First-principles data

We ran GLLB-SC on GeAsSe (space group Pnna) and found that its computed VBM–CBM gap is 2.19 eV. We ran PET-OMat-S (machine-learned potential) on neutral Sc(Sn) in SnLiSc (space group F-43m) (24-atom cell, from the pure elements) and found that its defect formation energy is 4.08 eV. We ran r2SCAN meta-GGA on neutral F(i) in AuNaF4 (space group I4/mcm) (24-atom cell, from the pure elements) and found that its defect formation energy is 0.50 eV. We ran DFT (PBEsol) on Ti2CN (space group C2/m) and found that its formation enthalpy is -1.46 eV per atom. When Zr(Ti) (next to 3 S and 3 Se) in SnTiS3Se (space group P3m1) (1 in 6) is calculated with rev-vdW-DF2 (remark: doubtful: it includes the strain energy of another functional's geometry), the substitution energy is -0.81 eV. When the (001) surface of wulfenite (PbMoO4) (space group I41/a) (12.0 Å film) is calculated with DFT (PBEsol), the surface energy per unit area is 0.27 J/m^2. We ran PET-OMat-S+D3(BJ) (machine-learned potential) on a neutral In vacancy (site 1 of 4) in In4AlAs5 (space group Cm) (30-atom cell, from the pure elements) and found that its defect formation energy is 3.06 eV. When neutral V(Si) (site 3 of 3) in ordered Ge0.4Si0.6 (space group P-1) (30-atom cell, Ge-rich) is calculated with DFT (PBEsol) (remark: doubtful), the defect formation energy is 2.97 eV. When GaP (space group I-4m2) (under +1.5% of biaxial strain in the (001) plane) is calculated with PBE+D3(BJ), the computed widest band gap in the vicinity of the Fermi level is 1.413 eV and the computed ε(lowest unoccupied) − ε(highest occupied) is 1.413 eV. In experiments on unstrained GaP (phase not stated), the band gap is 2.26 eV (indirect, approximate). When a (110)-oriented AlAgRhRu surface (space group F-43m) (6.6 Å film) is calculated with DFT (PBE), the electronic DOS in a window of about ±0.2 eV centered on the Fermi energy is 1.261 states/eV per atom. When PtTiSi2 (space group Pmn21) is calculated with DFT (PBEsol), the volume per atom is 14.2 A^3/atom. When Sb(Mn) in MnSc2Se4 (space group I41/amd) (1 in 4) is calculated with r2SCAN meta-GGA (remark: doubtful: the moment doesn't fit the electron count, so bands are partly filled on this k-mesh), the computed widest band gap in the vicinity of the Fermi level is 0.656 eV and the computed ε(lowest unoccupied) − ε(highest occupied) is 0.000 eV. We ran DFT (PBEsol) on VTaN2 (space group Imm2) and found that its computed VBM–CBM gap is 0.00 eV. When InAl5As2P4 (space group P1) is calculated with GFN1-xTB (tight binding), the bulk modulus K is 67 GPa. When Cl(S) in antifluorite Li2S (space group Fm-3m) (12.5% Cl) is calculated with r2SCAN meta-GGA (remark: doubtful), the total spin magnetic moment of the cell is 0.000 μB and the largest single-site spin moment (m_max) is 0.000 μB. When a (010)-oriented NbTi2CN2 surface (space group Imm2) (4.3 Å film) is calculated with DFT (PBEsol), the work function Φ is 3.02 eV. We ran DFT (PBEsol) on Zr(Ti) in MoTiSi2 (space group Pmn21) (12.5% Zr) and found that its electronic DOS in a window of about ±0.4 eV centered on the Fermi energy is 0.573 states/eV per atom. We ran DFT-LDA on bct Si (space group I4/mmm) and found that its unit-cell parameter a is 6.618 angstrom, its c-axis length is 3.823 angstrom, its density is 2.228 g/cm³, its mean nearest-neighbour distance is 2.330 angstrom and its average distance between Si and its 4 nearest neighbours is 2.348 angstrom. When Si (Fd-3m) is measured, the density is 2.33 g/cm³ (bulk). When Se(Sb) in ordered AlAs0.6Sb0.4 (space group C2) (1 in 6) is calculated with DFT (PBE), the unit-cell parameter a is 13.17 angstrom, the unit cell dimension b is 5.909 angstrom, the c-axis length is 9.318 angstrom, the mean dopant–neighbour distance over the 4 closest atoms is 2.609 angstrom and the relative change in mean atomic volume is -1.283 %. We ran optB88-vdW on neutral V(Ta) in a sheet of MoTaS4 (36-atom cell) and found that its work function Φ is 6.06 eV. When a (11-20)-oriented BiTlSe2 surface (space group R-3m) (8.6 Å film) is calculated with HSE03, the valence band maximum below the vacuum level is 5.04 eV. When Ir2CoPdSi8 (space group Cmmm) is calculated with r2SCAN+rVV10 (remark: doubtful: it includes the strain energy of another functional's geometry), the formation enthalpy is -0.42 eV per atom. We ran PBE+D3(BJ) on neutral Se(i) in ZrSSe (space group P63mc) (24-atom cell, from the pure elements) and found that its defect formation energy is 0.48 eV. When a (110)-oriented zinc-blende GaN surface (space group F-43m) (4.8 Å film) is calculated with PW91, the E_vac − E_CBM is 4.40 eV. Experimentally, GaN (wurtzite, P63mc) has an electron affinity of 4.1 eV (298 K). When a neutral Ir vacancy in LaIr3Ge2 (space group P6/mmm) (36-atom cell) is calculated with DFT (PBEsol), the electronic DOS in a window of about ±0.4 eV centered on the Fermi energy is 0.397 states/eV per atom. We ran SevenNet-0 (machine-learned potential) on a neutral In-on-As antisite (site 5 of 5) in In3Ga2As5 (space group Cm) (30-atom cell, from the pure elements) and found that its defect formation energy is 1.16 eV. When the (001) facet of paratellurite (TeO2) (11.2 Å film) is calculated with DFT (PBE) (remark: doubtful: it includes the strain energy of another functional's geometry), the surface energy per unit area is 0.51 J/m^2. When CuPt-type In0.5Al0.5P is calculated with DFT (PBEsol), the unit-cell parameter a is 4.003 angstrom and the c-axis length is 19.63 angstrom. When a (100)-oriented NbO2 surface (space group C2/m) (6.2 Å film) is calculated with DFT (PBE), the electronic DOS in a window of about ±0.2 eV centered on the Fermi energy is 0.538 states/eV per atom. When neutral As(Al) (site 2 of 2) in ordered Ga0.25Al0.75Sb0.5As0.5 (space group Amm2) (32-atom cell, from the pure elements) is calculated with DFT (PBEsol), the defect formation energy is 1.65 eV. We ran r2SCAN meta-GGA on a neutral Cd-on-Hg antisite in Cd5Hg2SeTe6 (space group Imm2) (28-atom cell) and found that its average outward movement of the atoms coordinating the defect site is -0.007 angstrom and its max. displacement of host atoms is 0.013 angstrom. We ran DFT (PBE) on AuPtBa2As2 (space group P-6m2) and found that its frequency of the lowest Γ-point optical mode (negative values denote imaginary frequencies) is 45.63 cm^-1.